Computed values

Y2RhPt (Fm-3m) / r2SCAN / first-neighbor distance r(Y–Pt): 2.99 Å / first-neighbor distance r(Y–Rh): 2.99 Å
Sn3Te2S (Immm, no. 71) / r²SCAN+rVV10 / shear modulus μ: 29.6 GPa / Young's modulus E: 74.0 GPa / negative ratio of transverse to axial strain: 0.25 / crystallographic density Dx: 6.11 g cm⁻³ / bulk modulus B: 49.8 GPa / universal anisotropic index: 2.6
CaMg2Au6 (Immm, no. 71) / r2SCAN / DOS(EF) (with SOC): 0.35 per eV per atom
S2Br2 (Aea2, no. 41) / r²SCAN+rVV10 / energy above the convex hull: 0.0 meV atom⁻¹ / cohesive energy of the solid: 2.33 eV/atom / crystallographic density Dx: 3.26 g cm⁻³